Calculated properties

| crystal | space group | case | functional | result | expt. |
|---|---|---|---|---|---|
| tetragonal AgSrGe₃ | I4mm | - | SOGGA | frequency of the lowest Γ-point optical mode (negative values denote imaginary frequencies) 71.83 cm-1 | - |
| hexagonal Ir₂Ti₃Si₃ | P6̄2m | - | DFT (PBEsol) | N(E) within ~0.2 eV of EF 0.705 states/eV per atom; Voigt–Reuss–Hill shear modulus 86.77 GPa; modulus of elasticity (Hill average) 223.9 GPa; C11 281.2 GPa; C12 114.8 GPa; C13 126.5 GPa | - |
| CaPdGa2Pb | I4mm | - | DFT (r2SCAN) | frequency of the lowest Γ-point optical mode (negative values denote imaginary frequencies) 54.00 cm-1 | - |
| YInGa2N4 | I-4 | - | DD-RSH-CAM | theoretical E_gap 2.70 eV | - |
| VRuPtAu | Pmmm | +1.5% biaxial strain in the (100) plane | DFT (PBEsol) | net magnetic moment μ 0.11 Bohr magnetons per atom | - |
| monoclinic ordered SrTe₀.₆S₀.₂Se₀.₂ | Cm | - | hybrid DFT (HSE06) | E_f -2.06 eV/atom | - |
| tetragonal GaHg₂Y₃ | P4/mmm | - | mBEEF | N(E) within ~0.2 eV of EF 0.632 states/eV per atom | - |
| double perovskite Ba2ScTaO6 | Fm-3m | - | HSE06+BSE | binding energy Eb of the lowest-energy direct exciton 0.567 eV; n_BSE(589 nm) 2.180 | - |
| monoclinic ordered In₀.₂₅Ga₀.₅Al₀.₂₅P | C2/m | on the lattice of InGa2AlAs4 | DFT (LDA) | N(E) within ~0.2 eV of EF 0.390 states/eV per atom | - |
| cubic dititanium carbide | Fd3̄m | - | DFT (r2SCAN) | crystal density 4.457 g cm⁻³; nearest-neighbor distance averaged over all atoms 2.105 Å; unit-cell parameter a 8.628 Å; average distance from the Ti site to its 3 nearest neighbors 2.105 Å | a = 8.6 Å (ordered carbon vacancies, 33 at.% C) |
| AlScO3 | P21/m | - | r2SCAN+rVV10 | E_f -3.54 eV/atom | - |
| hexagonal V₃N | P6₃22 | - | DFT (PBEsol) | frequency of the lowest Γ-point optical mode (negative values denote imaginary frequencies) 108.7 cm-1 | - |